Computed values

hexagonal V₅Si₃N (P6₃/mcm, #193), (112̄2) surface by DFT-r2SCAN → vacuum work function 4.38 eV
trigonal Cr₂Se₃ (P3̄1c, #163), (112̄0) surface by DFT-r2SCAN → vacuum work function 5.60 eV
orthorhombic Hf₂Zr₃In₃ (Immm, #71), (114) surface by DFT-r2SCAN → vacuum work function 4.17 eV
C11b Ti₂Pd, (001) surface by DFT-r2SCAN → vacuum work function 4.15 eV